Q: What does GGA-PBEsol give for rock-salt strontium monoselenide?
A: The lattice thermal conductivity (κ_xx + κ_yy + κ_zz)/3 at 300 K is 14.90 W/m·K and the Tr(κ_L)/3 at 300 K with zero isotopic mass variance is 15.86 W/m·K.